Computed values

Task: estimate the PBE0-D3(BJ)/SMD//B3LYP-D4 result for aqueous Si-O scission with HF as the etching species (SiF3-OSi(OSiH3)3 cluster for SiO2) (3 further explicit waters, etchant at 1 mol/L, associative path) (remark: this method missed its lab check; in ωB97M-V/SMD it lies below a neighboring minimum, so is no barrier from that side).
Answer: Gibbs energy of the third transition state relative to the separated reactants (H transfer, 25 °C) 9.5 kJ/mol

Q: What does LAK on r²SCAN geometries give for an O atom (neighbours Zn at 1.91 Å (which has 4 O), Zn at 2.00 Å (4 O), In at 2.21 Å (6 O), In at 2.48 Å (7 O); 2.75 Å from the defect) with the most spin in its sphere at interstitial H (charge 0; as H on metal; nearest metals Zn at 1.7 Å, Zn at 1.8 Å, Zn at 2.9 Å, In at 3.1 Å and Zn at 3.2 Å) in a-In-Zn-O (cation ratio In:Zn = 1:2) (remark: a learned potential made the glass; this form is never the stable one in HSE06)?
A: The net s spin on the atom (in its PAW sphere) is 0.005 electrons and the net p spin on the atom (in its PAW sphere) is 0.169 electrons.

Q: What does ωB97M-V//ωB97X-D3(BJ) give for gaseous SnH(NCMe) (name: (acetonitrile)hydridotin) (remark: not checked against measurements)?
A: The adiabatic electron affinity (the anion is in loosely held pieces) is 1.06 eV.

Task: estimate the harmonic transition-state theory on rev-vdW-DF2 result for SiF(CH3)3(a) → SiF(CH3)2(a) + CH3(a) on the molybdenum (110) surface (remark: this method missed its lab check on barriers; a lower path, on which other bonds change too, may exist).
Answer: log10 of the forward rate constant in s⁻¹ (200 °C) -2.3, log10 of the forward rate constant in s⁻¹ (300 °C) 0.2, log10 of the forward rate constant in s⁻¹ (400 °C) 1.9, log10 of the backward rate constant in s⁻¹ (300 °C, per site at unit coverages) -7.7 and log10 of the reaction probability per collision from the gas (300 °C) -11.2

Q: What does r²SCAN+rVV10 give for an unsupported (112) nanosheet comprising 8 cationic layers of t-ZrO2 (P42/nmc) (indexed on a 3.6 × 3.6 × 5.2 Å cell, with 1 HF taken up on each face per 37 Å² cell) (remark: not checked against measurements; it may have no barrier to the lower form; only metastable)?
A: The change from the bulk in the spacing between cation layers 1 and 2 (counted from the surface, mean of both faces) is -7.8 %, the change from the bulk in the spacing between cation layers 2 and 3 (counted from the surface, mean of both faces) is 3.4 %, the change from the bulk in the spacing between cation layers 3 and 4 (counted from the surface, mean of both faces) is 0.5 % and the change from the bulk in the spacing between cation layers 4 and 5 (counted from the surface, mean of both faces) is -1.3 %.

Q: What does rev-vdW-DF2 give for the reaction Ir(CH3CH(CH2)CH3)F5* → IrF5* + CH3CH(CH2)CH3* on Al/Ir-terminated IrAl(110) (remark: this method puts whole depositions too far uphill; a bond is so stretched that an adsorbate may be little more than its pieces)?
A: The reaction energy (each species adsorbed separately) is -0.40 eV.

Task: estimate the transition-state theory on optB88-vdW//r²SCAN+rVV10 result for the reaction OH* + iPrOH → OiPr* + H2O (iPrOH = isopropanol) on amorphous HfO2 with 6.7×10¹⁴ OH/cm² (1.19 nm² cell, gas at 10 Pa) (remark: r2SCAN+rVV10 missed its lab check on sticking probabilities; one patch of a glass that a learned potential made).
Answer: Arrhenius activation energy of the reaction from the adsorbed state (250 °C) 0.45 eV, log10 of the rate constant of the reaction from the adsorbed state in s⁻¹ (250 °C) 8.4, log10 of the reverse rate constant in s⁻¹ (250 °C) 9.9 and log10 of the reaction probability per collision (250 °C) -0.3

Task: estimate the r2SCAN result for an O atom (bonded to 1 In, 1 Ga and 1 Zn; 2.58 Å from the defect) at an O vacancy (charge 0; the missing O was bonded to 1 In and 2 Ga; nearest metals In at 1.6 Å, Ga at 1.7 Å, Ga at 2.9 Å, In at 3.1 Å and Zn at 3.4 Å) in non-crystalline In–Ga–Zn oxide with [In]:[Ga]:[Zn] = 1:2:1 (remark: such values missed their lab check; a learned potential made the glass; includes a lasting rearrangement of the glass).
Answer: quadrupole coupling C_Q of ¹⁷O 5.74 MHz and field-gradient asymmetry η 0.08

Q: What does HSE06 on r²SCAN geometries give for an O atom (bonded to 2 In and 1 Ga; 3.93 Å from the defect) at interstitial H (charge -1; as H on metal; nearest metals Zn at 1.6 Å, Zn at 1.7 Å, In at 3.2 Å, In at 3.2 Å and Ga at 3.3 Å) in amorphous InGaZnO4 (remark: such values missed their lab check; a learned potential made the glass; usually not the lowest form at this charge)?
A: The quadrupole coupling C_Q of ¹⁷O is 4.49 MHz.

Q: What does ωB97M-V//ωB97X-D3(BJ) give for the gas-phase ion-pair formation e⁻ + GeCl2(NHMe2) → GeCl(NHMe2)⁺ + Cl⁻ + e⁻ (remark: not checked against measurements)?
A: The thermochemical threshold energy at 0 K is 6.62 eV.

Task: estimate the binary-encounter-Bethe (BEB) theory on Hartree-Fock orbitals with an ωB97M-V threshold result for gaseous La(OMe)2 (name: dimethoxolanthanum) (remark: not checked against measurements; Hartree-Fock's electronic state may differ from DFT's).
Answer: peak total electron-impact ionization cross section 15.0 Å² and electron energy at the peak of the ionization cross section 70 eV

Q: What does r²SCAN with HSE06 band edges give for Br on C's site in C (space group Fd-3m) (remark: such peaks were too low in GaN)?
A: The emission peak if radiative (hole capture at charge 0) is 2.38 eV.

Task: estimate the r²SCAN on r²SCAN+rVV10 geometries result for one CO molecule in organosilica glass (SiCOH) with equimolar CH3 and Si (model composition Si22C22O33H66) (at one cell's bottleneck, centred 1.36 Å from the nearest atom of the undisturbed glass, closest contact C to H 2.55 Å) (remark: not checked against measurements; the glass is a bond-switching model; a lower path may be missing; the top is approximate, as no saddle converged).
Answer: barrier to permeation (highest point of the easiest path through the glass, relative to the free gas) 0.34 eV and barrier to diffusion (highest point of the easiest path through the glass, relative to the lowest site) 0.37 eV

Q: What does transition-state theory on rev-vdW-DF2//r²SCAN+rVV10 give for the reaction SiH3Me → SiH2Me* + H* (SiH3Me = methylsilane) on bare Ge(100) in the p(2×2) buckled-dimer reconstruction (1.28 nm² cell, gas at 10 Pa) (remark: this method missed its lab check on sticking probabilities; a lower path may exist; the product can fall back, so it assumes a further step that takes 1 s)?
A: The log10 of the net rate per site in s⁻¹, ignoring competing reactions (150 °C) is -2.7, the log10 of the net rate per site in s⁻¹, ignoring competing reactions (250 °C) is -2.0, the log10 of the net rate per site in s⁻¹, ignoring competing reactions (350 °C) is -2.0 and the log10 of the net rate per site in s⁻¹, ignoring competing reactions (450 °C) is -3.2.

Task: estimate the HISS result for a dangling bond on a Si atom back-bonded to two Si atoms and one Ge atom near the interface of nitrided SiO2 with Si0.75Ge0.25(110) pseudomorphically strained to Si (0.7 Å into the Si0.75Ge0.25 from interface 1) (remark: one site in one model; the same calculation in HSE06 failed its lab check on Si and SiC).
Answer: effective correlation energy U (charge 0) 1.06 eV

Q: What does r²SCAN ΔSCF on r²SCAN+rVV10 geometries give for a surface Ti atom (bonded to 7 Si, and to Cl and 2 Si of the adsorbate; 0.1 Å above the adsorbate-free surface's top heavy atom) beside reacted Si2Cl6 (split into Cl2Si2 (on Si and Ti), 3 × Cl (on Ti) and Cl (on Si and Ti)) on pristine (001) facet of C54-type TiSi2 (coverage 0.64 per nm²) (remark: its lab check passed, but had no case like this; the thin slab distorts; the surface is metastable, as it has a lower form; its calibration, in a metal, may not carry over; other products may be lower)?
A: The core-level Ti 2p3/2 binding energy (from the Fermi level, calibrated to one measured line) is 454.01 eV.